DFT results

With DFT-HSE06, we obtain for Ti2Ni2GeSi (P-4m2) a calculated band gap Eg of 0.9 eV.

With DFT-r2SCAN, we obtain for AuPd₃O₄ (Cmmm, No. 65) an enthalpy of formation of -0.4 eV/atom.

With a thermal average over PBEsol's bands (fitted to HSE06's), we obtain for LaTlSe₂ (R3̄m, No. 166) (carriers: holes) a conductivity effective mass of holes from the HSE06 band structure of 0.325 m_0.

With Boltzmann transport at a constant relaxation time (r2SCAN's bands fitted to HSE06's, with spin-orbit coupling), we obtain for Sc2WB6 (P6/mmm) a p-type Fermi surface complexity factor Nv*K* at 10²⁰ cm⁻³ and 600 K of 5.2.